Simulation summary

CaTaN2 (R-3m, #166)
functional: DFT-PBEsol
C13: 113.0 GPa
C33: 402.0 GPa
C44: 155.8 GPa
Hill-averaged Poisson ratio: 0.205
longitudinal sound velocity vl (polycrystalline): 6.953 km s⁻¹
polycrystalline shear wave velocity: 4.234 km s⁻¹

NaLaBi2O6 (R3, #146)
functional: DFT-PBEsol
C13: 66.50 GPa
C33: 100.3 GPa
C44: 43.81 GPa
Hill-averaged Poisson ratio: 0.314
longitudinal sound velocity vl (polycrystalline): 4.505 km s⁻¹
polycrystalline shear wave velocity: 2.346 km s⁻¹

CsKRb2Te2 (P-3m1, #164)
functional: DFT-PBEsol
C13: 5.52 GPa
C33: 17.04 GPa
C44: 8.13 GPa
Hill-averaged Poisson ratio: 0.310
longitudinal sound velocity vl (polycrystalline): 2.336 km s⁻¹
polycrystalline shear wave velocity: 1.226 km s⁻¹

TiAgZn (P-6m2, #187)
functional: DFT-PBEsol
C13: 69.60 GPa
C33: 199.5 GPa
C44: 16.44 GPa
Hill-averaged Poisson ratio: 0.354
longitudinal sound velocity vl (polycrystalline): 4.721 km s⁻¹
polycrystalline shear wave velocity: 2.246 km s⁻¹

Y2RuSi (P4/mmm, #123)
functional: hybrid DFT (HSE06)
C13: 69.93 GPa
C33: 132.4 GPa
C44: 57.07 GPa
Hill-averaged Poisson ratio: 0.296
longitudinal sound velocity vl (polycrystalline): 5.078 km s⁻¹
polycrystalline shear wave velocity: 2.735 km s⁻¹

BaAuH3 (R3m, #160)
functional: SG4
C13: 12.95 GPa
C33: 37.19 GPa
C44: 9.46 GPa
Hill-averaged Poisson ratio: 0.285
longitudinal sound velocity vl (polycrystalline): 2.546 km s⁻¹
polycrystalline shear wave velocity: 1.396 km s⁻¹

Rh2ZnAl (P4/mmm, #123)
functional: DFT-PBEsol
C13: 151.9 GPa
C33: 311.2 GPa
C44: 119.6 GPa
Drude plasma energy ħω_p averaged over directions: 5.879 eV
basal-plane Drude plasma energy ħω_p: 6.025 eV
c-axis Drude plasma frequency: 5.577 eV

LaPd2Ga (R-3m, #166)
functional: DFT-PBEsol
C13: 68.43 GPa
C33: 115.3 GPa
C44: 24.91 GPa
Drude plasma energy ħω_p averaged over directions: 5.240 eV
basal-plane Drude plasma energy ħω_p: 5.927 eV
c-axis Drude plasma frequency: 3.480 eV